Computed values

* the reaction (CH3)2NNH2* → CH3N(CH2)NH2* + H* on Ru(0001) precovered with 2.9 PF3 per nm², 1.02 nm² cell: r2SCAN+rVV10//rev-vdW-DF2 (remark: the same calculation in rev-vdW-DF2 missed its lab check on clean surfaces' barriers; any barrier to entering the layer is left out) energy of the transition state relative to the gas-phase reactant -1.63 eV
* hydroxylated m-ZrO₂(1̄11) at a bridging OH coverage of 4.5 nm⁻², surface Zr atom (bonded to 6 O, and to C of the adsorbate; 1.2 Å below the adsorbate-free surface's top heavy atom) beside the adsorbed product of the step O-Zr(NMe2)3* → O-Zr(NMe2)(NMeCH2)* + HNMe2 (earlier: Zr(NMe2)4 binds at O-H and loses NMe2 as HNMe2), adsorption density 0.75 nm⁻²: HSE06 ΔSCF on r2SCAN+rVV10 geometries (remark: its lab check passed, but had no case like this; the product may have lower forms; less sure for a transition metal in a compound) core-level Zr 3d5/2 binding-energy shift (relative to the substrate's own line) 0.03 eV
* the aqueous cleavage of the Ge-Ge bond of Ge(GeH3)(OH)2-GeH3 (a cluster model of germanium) by OH⁻, 2 further explicit waters, etchant at 1 mol/L, associative path: r2SCAN-D4/SMD//B3LYP-D4 (remark: this method missed its lab check; the change with temperature is unreliable; ωB97M-V's barriers for Ge and SiGe are far above those from measured etch rates) log10 of the Eyring rate per bond in s⁻¹ (80 °C, 1 mol/L of etchant) 5.0
* gas-phase adduct of HfCl₄ with CH₃CH₂OH preceding protonolysis to Hf(CH₃CH₂O)Cl₃ and HCl, singlet spin state: ωB97M-V//ωB97X-D3(BJ) (remark: not checked against measurements) enthalpy at 298 K relative to the separated reactants -87.7 kJ/mol
* wurtzite ZnO [#186], substitutional C impurity at the O site, total spin moment of 0 μB in the +6 charge state and 1 μB in the +5 charge state, with a metastable structure in the +6 charge state: r²SCAN (remark: one charge is never the lowest (negative U); an unsure charge correction; one vibration describes it poorly; one charge would lose its carrier to a band; from an extrapolated curve; such values missed their lab check) Huang Rhys factor (charge +5, from the geometry of charge +6) 61
* Re [#194], freestanding [21̄1̄0]-oriented nanowire, 0.45 nm in diameter,, 3 atoms per unit cell, T = 300 K, transport along the wire axis: PBEsol on rescaled r2SCAN geometries (remark: not checked against measurements; functionals differ widely on its moments) ballistic conductance (Fermi level shifted by -0.2 eV) 4.11 G₀, ballistic conductance (Fermi level shifted by -0.1 eV) 4.11 G₀, ballistic conductance (Fermi level shifted by +0.1 eV) 4.00 G₀, ballistic conductance (Fermi level shifted by +0.2 eV) 3.95 G₀
* isolated C atom on suspended pristine monolayer h-BN, at the transition state for permeation: r2SCAN+rVV10 (remark: bonds of the sheet break open) harmonic wavenumber of the guest with the sheet held still (highest mode) 1122 cm-1, harmonic wavenumber of the guest with the sheet held still (2nd highest mode) 644 cm-1, harmonic wavenumber of the guest with the sheet held still (3rd highest mode) 321 cm-1
* In₂O₃ in the amorphous state, In atom (with a share of the trapped electrons; neighbours O at 2.18, 2.25, 2.25 and 2.26 Å; nearest metal In at 3.08 Å; 1.91 Å from the defect) at an O vacancy with one H 3.8 Å away (charge -1; as H on metal; the missing O was bonded to 3 In; the metals nearest to the vacant site are In at 1.8 Å, In at 1.9 Å, In at 2.2 Å, In at 3.5 Å and In at 3.5 Å): r²SCAN (remark: such values missed their lab check, which had only other elements; a learned potential made the glass; it may ionize in a larger cell; metals trap two of the electrons, and in HSE06 such forms are almost never as stable as charge +1; the sign means little, as η is near 1) quadrupole coupling C_Q of ¹¹⁵In 208 MHz, field-gradient asymmetry η 0.87
* beta-Si₃N₄, defect pair of a substitutional Hf impurity at the Si site and a substitutional P impurity at the Si site, charge 0, spin 1/2, about C1 symmetry, nucleus: P with 4 N at 1.57 to 1.67 Å, part of the defect, 3.07 Å from the atom with the most spin: HSE (remark: this charge is never the stable one; the isotropic part lacks core polarization) isotropic ³¹P hyperfine coupling a 280 MHz, axial ³¹P hyperfine coupling b (A∥ = a + 2b) 11.8 MHz
* single Zn-for-Ti substitution 0.4 Å under the mixed Si–Ti termination of TiSi(210), lattice parameters b < c < a: BEEF-vdW on rescaled rev-vdW-DF2 geometries (remark: the same calculation in rev-vdW-DF2 missed its lab check on pure metals) substitution energy (Zn taken from solid Zn, Ti returned to solid Ti) 1.38 eV, segregation energy (from the like site 5.1 Å deep, negative if this site is favored) -1.78 eV
* bare Ge(100) in the p(2×2) buckled-dimer reconstruction, C atom (bonded to 3 F and C; one of 2 alike) of intact adsorbed hexafluoroacetylacetone (enol), adsorption density 0.78 nm⁻²: HSE06 ΔSCF on r2SCAN+rVV10 geometries (remark: its lab check passed, but had no case like this; less sure, as electrons probably drifted into a level that the hole pulls down) core-level C 1s binding energy (from the vacuum level of the adsorbate-free surface, calibrated to one measured line) 296.73 eV
* amorphous Ga2O3, Ga atom (with a share of the trapped electrons; neighbours O at 1.86, 1.97 and 1.97 Å; nearest metal Ga at 2.62 Å; 1.56 Å from the defect) at an O vacancy (charge 0; the missing O was bonded to 3 Ga; nearest metals Ga at 1.6 Å, Ga at 1.7 Å, Ga at 1.8 Å, Ga at 3.2 Å and Ga at 3.4 Å): r2SCAN ΔSCF (remark: not checked against measurements; a learned potential made the glass) core-level Ga 2p binding-energy shift (relative to its element's mean in the defect-free film) -0.55 eV